Sr$_2$Sn$_2$Bi in Cmmm, (110) surface plane, slab thickness = 8.7 Å by HISS (remark: doubtful: it includes the strain energy of another functional's geometry) => specific surface energy 0.58 J m-2
Zn5SSe3Te in R3m, (11-20) surface, 6.0 Å film by MACE-MPA-0 (machine-learned potential) => specific surface energy 0.29 J m-2
Y$_2$NiSi$_2$ in C2/m, (001) surface plane, slab thickness = 8.8 Å by DFT (PBEsol) => specific surface energy 1.37 J m-2
BaCuZn2 in R3m, (11-20) surface, 8.6 Å film by r2SCAN meta-GGA => specific surface energy 0.76 J m-2
PdNiIn2 in Fm-3m, (110) surface, 4.5 Å film by MACE-MPA-0 (machine-learned potential) => specific surface energy 0.74 J m-2
K$_2$MgSnTe$_4$ in I$\bar{4}$2m, (100) surface plane, slab thickness = 17.1 Å by SOGGA => specific surface energy 0.22 J m-2
InHBr in C2/m, (110) surface plane, slab thickness = 12.7 Å by optB88-vdW (remark: doubtful: it includes the strain energy of another functional's geometry) => specific surface energy 0.18 J m-2
ordered CdS$_{0.2}$Se$_{0.8}$ in Immm, (100) surface plane, slab thickness = 5.9 Å by DFT (PBEsol) => specific surface energy 0.70 J m-2
NbSn in Cmcm, (001) surface plane, slab thickness = 17.7 Å by optB88-vdW (remark: doubtful: it includes the strain energy of another functional's geometry) => specific surface energy 1.78 J m-2
MgTiAu$_4$ in Cmmm, (010) surface plane, slab thickness = 12.9 Å by MACE-MPA-0 (machine-learned potential) => specific surface energy 1.09 J m-2
Ti5Ru4Cu in P4/m, (101) surface, 11.1 Å film by r2SCAN+SOC (remark: doubtful: it includes the strain energy of another functional's geometry) => specific surface energy 2.74 J m-2
BaCa$_2$Mg$_2$Sn$_2$ in R$\bar{3}$m, (10$\bar{1}$1) surface plane, slab thickness = 8.7 Å by r2SCAN meta-GGA => specific surface energy 0.80 J m-2